Simulation summary

## titanium indium carbide Ti6In2C in No. 123
rev-vdW-DF2 results
remark: doubtful: it includes the strain energy of another functional's geometry
formation energy: -0.4 eV per atom

## Ca-Ga-Al compound Ca2GaAl in No. 63
LDA results
calculated band gap: 0.0 eV

## Mg3HgTe4 in P-43m
PBEsol results
remark: without LO-TO splitting
highest zone-center phonon: 263 cm⁻¹

## Cu2CdSiSTe2Se in Cm
PET-OMat-S (machine-learned potential) results
transverse speed of sound in a polycrystal: 2.017 km/s
elastic Debye temperature: 230.7 K

## TaWCSe2 in P3m1
rVV10 results
formation energy: -0.4 eV per atom

## titanium vanadium oxide TiV3O6 in No. 146
PET-OMat-S (machine-learned potential) results
shear modulus (Hill average): 67.48 GPa
Young's modulus (Hill average): 180.8 GPa
highest zone-centre vibration of the computed cell: 618.4 cm⁻¹
energy of mixing from V2O3 and Ti2O3 in the R-3c structure: -37.86 meV/atom
Poisson's ratio (Hill average): 0.340
longitudinal speed of sound in a polycrystal: 7.813 km/s

## strontium cadmium copper oxide SrCdCu4O6 in No. 25, (001) in-plane biaxial strain of +2.4%
HSE06 results
density of states within about 0.4 eV of the Fermi level: 0.226 states/eV per atom
energy relative to the unstrained cell: 10.46 meV/atom
mean in-plane stress, positive in tension: 5.531 GPa

## lanthanum ruthenium aluminum oxide La2RuAlO6 in No. 148
r2SCAN results
magnetic moment: 0.1 μB per atom

## B2 Ba2 Ca1 Se4 Te2 in No. 2
r2SCAN results
lowest optical phonon at the zone centre (negative if imaginary): 27.69 cm⁻¹
mean electronic relative permittivity: 5.213
long-wavelength refractive index (mean over directions): 2.283

## antiperovskite La3InO in Pm-3m, +2.25% uniaxial strain along [110]
r²SCAN+D4 results
density of states within about 0.2 eV of the Fermi level: 0.592 states/eV per atom
energy relative to the unstrained cell: 4.020 meV/atom
uniaxial stress, positive in tension: 2.123 GPa

## ScTiZr6Cu4 in I4mm, +2.4% biaxial strain in the (001) plane
r2SCAN results
lattice constant a: 4.591 Å
lattice constant c: 21.74 Å
density: 6.482 g/cm³
mean distance to the nearest neighbour: 2.828 Å
shortest distance from Sc to its first shell of neighbours: 2.728 Å
longest distance from Sc to its first shell of neighbours: 2.728 Å

## aluminum hafnium tantalum oxide AlHfTaO6 in No. 102
r²SCAN+D3(BJ)-ATM results
lowest optical phonon at the zone centre (negative if imaginary): 55.33 cm⁻¹
mean electronic relative permittivity: 4.370
long-wavelength refractive index (mean over directions): 2.091
birefringence (extraordinary less ordinary index): 0.115

## Ir-Rh-Cu compound Ir2RhCu in No. 119
PBEsol results
elastic constant C13: 238.4 GPa
elastic constant C33: 460.3 GPa
elastic constant C44: 179.3 GPa
Drude plasma energy (mean over directions): 5.962 eV
Drude plasma energy (in the basal plane): 6.813 eV
Drude plasma energy (along c): 3.713 eV

## As2 Ga6 P3 Sb1 in No. 25
PET-MAD-S 1.6 (machine-learned potential) results
formation energy: -0.4 eV per atom

## MgB2GeN4 in I-42m, at 4 GPa
r2SCAN results
remark: without LO-TO splitting
highest zone-center phonon: 952 cm⁻¹

## Cs1 Rb1 S4 Sr1 Th1 in No. 10
PBEsol results
bulk modulus: 39 GPa

## cesium lead thallium chloride CsPbTlCl6 in No. 149
PBEsol+D3(BJ) results
calculated smallest direct gap: 2.216 eV

## Bi2 O6 Se1 in No. 68
PBEsol results
lowest optical phonon at the zone centre (negative if imaginary): 56.05 cm⁻¹
mean electronic relative permittivity: 5.681
long-wavelength refractive index (mean over directions): 2.383

## BeMg3Se2Te2 in Pmm2
TM results
electron effective mass: 0.31 electron masses

## hafnium tin platinum sulfide Hf2SnPtS8 in No. 12
r2SCAN results
remark: doubtful
hole mass (harmonic mean over directions): 0.746 m_e

## silver zinc indium sulfide AgZn3InS5 in No. 1
PBEsol results
formation energy: -0.7 eV per atom

## Zn4Hg2Se4TeS in Cm
HSE06 results
calculated band gap: 0.7 eV

## C2 Hf3 N2 Zr1 in No. 65
PBEsol results
phonon-limited resistivity at 300 K: 12 μΩ cm

## Re-Ni compound ReNi5 in No. 65
OFR2 results
density of states within about 0.2 eV of the Fermi level: 1.017 states/eV per atom